Compound & Space group & Functional & Remark & E_form [eV per atom] \\
\hline
Pt2Zr3 & P-3m1 & PET-MAD-S 1.6 (machine-learned potential) & doubtful: it relaxed to a cell whose proportions differ from the given one's by over 8% & -0.79 \\
MnNi2Zn4 & R-3m & HSE06 & doubtful & -0.18 \\
In5NAs4 & Imm2 & PET-OMat-S (machine-learned potential) & - & -0.10 \\
Al3Ga2N3P2 & R3m & HSE06 & - & -0.61 \\
BaSrLaNbO6 & Cm & r2SCAN & - & -3.28 \\
FeNbTa & Imma & LAK & doubtful: it includes the strain energy of another functional's geometry & 0.35 \\
Ga2LuGe2 & I4/mmm & LDA & doubtful: it includes the strain energy of another functional's geometry & -0.15 \\
HfNbC2 & Pmmn & HSE06 & doubtful: it includes the strain energy of another functional's geometry & -0.89 \\
PtRbCsH2 & R3m & LDA & - & -0.35 \\
Mo3TaS4Se4 & P3m1 & HSE06+D3(BJ) & - & -0.92 \\
ordered MgSn0.5Ge0.5S3 & R3 & HSE06 & - & -0.76 \\
Sn7Ge3Si2 & P3m1 & HSE06 & - & 0.11 \\
Sr2Zn3HgAl4 & Amm2 & SCAN & doubtful: it includes the strain energy of another functional's geometry & -0.39 \\
Al7NAs6 & R3m & SOGGA & doubtful: it includes the strain energy of another functional's geometry & -0.31 \\
LaC3O6H3 & R3m & PBEsol & - & -1.51 \\
PbGa2BaO6 & R-3 & HSE06 & - & -1.80 \\
ordered Ta1.5Nb0.5N & P3m1 & PBEsol & - & -0.94 \\
IrAl2 & Immm & r2SCAN-L & - & -0.78 \\
NaInSnO4 & I-4 & PBEsol & - & -1.46 \\
TiSn2S2Se4 & C2/m & r2SCAN & doubtful: it includes the strain energy of another functional's geometry & -0.70 \\
RbPbTlBr6 & P312 & LDA & doubtful: it includes the strain energy of another functional's geometry & -1.15 \\
ordered Sn0.4Si0.2Ge0.4 & Imm2 & r2SCAN+rVV10 & - & 0.09 \\
CaAg2GeS4 & I222 & r2SCAN & - & -0.84 \\
IrCsS2 & R-3m & LDA & doubtful: it includes the strain energy of another functional's geometry & -0.51 \\